DFT results

ScNi$_{4}$Zn (F-43m, #216), (100) surface, without spin polarization by RPBE → surface energy 1.69 J/m2
DyScTe (P4/nmm, #129), (001) surface by r2SCAN → surface energy 1.15 J/m2
Fe$_{6}$AlGe (P4/mmm, #123), (112) surface by r2SCAN → surface energy 1.98 J/m2
Zr$_{5}$Sn$_{3}$ (P6$_{3}$/mcm, #193), (10-10) surface by r2SCAN+rVV10 → surface energy 1.79 J/m2
Mg$_{3}$RhIn (Cmcm, #63), (010) surface by r2SCAN → surface energy 1.01 J/m2
Ti$_{9}$In$_{3}$O$_{2}$ (C2/m, #12), (110) surface by r2SCAN → surface energy 1.66 J/m2
Ti2ReOs (Fm-3m), (111) surface by r2SCAN+rVV10 → surface energy 3.70 J/m2
Zr$_{54}$Os$_{17}$ (Immm, #71), (001) surface by r2SCAN → surface energy 1.94 J/m2